DFT-PBE predicts that MnFe2Pd2Ni7 (Pmm2) (-0.8% uniaxial strain along [010]) has a maximum first-shell Fe–neighbour separation r_max of 2.617 angstrom and a mean transverse normal strain of 0.298 %.
DFT-PBEsol predicts that Co4Fe (C2/m) ([100] axis strained uniaxially by +3%) has a maximum first-shell Fe–neighbour separation r_max of 2.517 angstrom and a mean transverse normal strain of -0.735 %.
DFT-PBE gives Co2Fe4Mn (Fmm2) ((001) biaxial strain, ε = -0.8%) a maximum first-shell Fe–neighbour separation r_max of 2.468 angstrom and a strain component in the direction normal to (001) of 0.531 %.
DFT-r2SCAN predicts that FeAu2ScO4 (C2/m) ((001) biaxial strain, ε = -1%) has a maximum first-shell Fe–neighbour separation r_max of 2.053 angstrom and a strain component in the direction normal to (001) of 0.590 %.
DFT (LDA) predicts that Fe2CoNiB2 (Fmm2) (+2.25% biaxial strain in the (001) plane) has a maximum first-shell Fe–neighbour separation r_max of 2.673 angstrom and a strain component in the direction normal to (001) of -1.950 %.
DFT-PBEsol predicts that Ni5CoFeMn (Pmm2) has a maximum first-shell Fe–neighbour separation r_max of 2.480 angstrom.
DFT-PBEsol gives Ni3Fe (Pmmn) a maximum first-shell Fe–neighbour separation r_max of 2.473 angstrom.
DFT-PBE gives ordered FeGa1.5Al1.5 (P2/m) ((001) biaxial strain, ε = +1%) a maximum first-shell Fe–neighbour separation r_max of 2.779 angstrom and a strain component in the direction normal to (001) of -0.682 %.
DFT-PBE predicts that RhFeSc (Imma) ((001) biaxial strain, ε = -3%) has a maximum first-shell Fe–neighbour separation r_max of 2.544 angstrom and a strain component in the direction normal to (001) of 3.219 %.
DFT-PBE gives Cr4FeMgO8 (Imm2) ([100] axis strained uniaxially by +0.75%) a maximum first-shell Fe–neighbour separation r_max of 1.990 angstrom and a mean transverse normal strain of -0.261 %.
DFT-PBE predicts that Ni2Fe5 (C2/m) ((001) biaxial strain, ε = -2.4%) has a maximum first-shell Fe–neighbour separation r_max of 3.130 angstrom and a strain component in the direction normal to (001) of 1.528 %.
DFT-PBE gives MnFe2Pt (Pmm2) a maximum first-shell Fe–neighbour separation r_max of 3.100 angstrom.
DFT-PBEsol predicts that NiCoFeMn (Pmm2) ([100] axis strained uniaxially by -0.8%) has a maximum first-shell Fe–neighbour separation r_max of 2.506 angstrom and a mean transverse normal strain of 0.165 %.
DFT-PBE predicts that MnFePt2Ni4 (C2/m) (+2.25% uniaxial strain along [001]) has a maximum first-shell Fe–neighbour separation r_max of 2.666 angstrom and a mean transverse normal strain of -0.637 %.
DFT-PBEsol predicts that FeNiB (Ima2) (+2.4% uniaxial strain along [010]) has a maximum first-shell Fe–neighbour separation r_max of 2.709 angstrom and a mean transverse normal strain of -0.709 %.
DFT-PBEsol gives CoFe (Cmmm) (+0.75% uniaxial strain along [001]) a maximum first-shell Fe–neighbour separation r_max of 2.434 angstrom and a mean transverse normal strain of -0.225 %.
DFT-PBE gives Fe8Co5Pd3 (Cmm2) (-1.5% biaxial strain in the (001) plane) a maximum first-shell Fe–neighbour separation r_max of 3.062 angstrom and a strain component in the direction normal to (001) of 1.519 %.
DFT-PBEsol gives Ni11PdFe2Mn2 (Amm2) ((100) biaxial strain, ε = +1%) a maximum first-shell Fe–neighbour separation r_max of 2.572 angstrom and a strain component in the direction normal to (100) of -1.156 %.
DFT-PBE predicts that Au3Co3Fe2 (Pmmm) (P = 8 GPa) has a maximum first-shell Fe–neighbour separation r_max of 2.757 angstrom and a ΔV/V of -4.219 %.
DFT-PBE gives ordered Sc2FeIn0.5Al0.5 (Pmmm) ((010) biaxial strain, ε = -2.4%) a maximum first-shell Fe–neighbour separation r_max of 2.716 angstrom and a strain component in the direction normal to (010) of 1.722 %.
DFT-PBE gives BaFe2S3 (Cmcm) (+0.75% uniaxial strain along [100]) (remark: doubtful) a maximum first-shell Fe–neighbour separation r_max of 2.175 angstrom and a mean transverse normal strain of -0.212 %.
DFT-PBEsol predicts that Fe3Co7 (Amm2) (+2% biaxial strain in the (001) plane) has a maximum first-shell Fe–neighbour separation r_max of 2.533 angstrom and a strain component in the direction normal to (001) of -1.841 %.